Simulation summary

compound & symmetry & functional & ρλ along the worst axis [×10⁻¹⁶ Ω m²] & transport spin polarization P$_t$ [%] \\
\hline
Fr$_3$Mn$_2$O$_8$ & R$\bar{3}$m & r2SCAN+U & 143 & 100 \\